Simulation summary

With DFT (PBEsol), we obtain for the (001) surface of ZrRuP (space group Pnma) (3.6 Å film) an average distance from each atom to its closest neighbor of 2.395 angstrom, a slab thickness between the outermost nuclei of 2.371 angstrom and a shortest nearest-neighbor distance of 2.278 angstrom.
With DFT (PBE), we obtain for Hf3Ta2WN6 (space group P-6) a density of states within about 0.4 eV of the Fermi energy of 0.230 states/eV per atom and an energy of mixing ΔE_mix (reference states: HfWN2 and HfTaN2, both in space group P3) of -24.21 meV/atom.
Calculations on N-phase sodium metaniobate with HSE06@PBE yield a calculated bandgap energy of 4.6 eV. As measured, NaNbO3 (perovskite, Pbcm) has a band gap of 3.3 eV.
Calculations on the (111) surface plane of indium metal (space group Im-3m) (7.7 Å thick film) with DFT (PBE) yield a work function Φ of 3.8 eV. Experiment gives In (I4/mmm) a work function of 4.09 eV (polycrystal, photoelectric effect).